DFT results

Formula & Case & Functional & Intrinsic atomic orbital partial charge on cerium [e] & Total IAO partial charge on citrate [e] & Mean IAO charge of the aqua ligands [e] & Hydroxide ligand IAO charge [e] & Most positive IAO partial charge among the hydrogen atoms [e] & net spin population (α − β) on Ce \\
\hline
aqueous [Ce(C6H5O7)(OH)(H2O)4]⁻ & distorted dodecahedral, doublet, ligand bound by 1 alcohol OH and 2 carboxyl O, protonated at coordinated alcohol O; ligand, in any protonation state: citrate & ωB97M-V/SMD//B3LYP-D4 with no outer waters & 1.38 & -2.27 & 0.11 & -0.53 & 0.427 & 1.01 \\